Simulation summary

[r2SCAN] reduced-density amorphous InGaZnO₄ (ρ = 5.24 g cm⁻³), O atom (bonded to 1 In and 2 Ga; 3.35 Å from the defect) at interstitial H (charge -1; as H on metal; nearest metals Ga at 1.6 Å, In at 2.0 Å, Ga at 2.9 Å, Ga at 3.1 Å and Ga at 3.1 Å) (remark: such values missed their lab check; a learned potential made the glass; usually not the lowest form at this charge): quadrupole coupling C_Q of ¹⁷O = 3.28 MHz, field-gradient asymmetry η = 0.38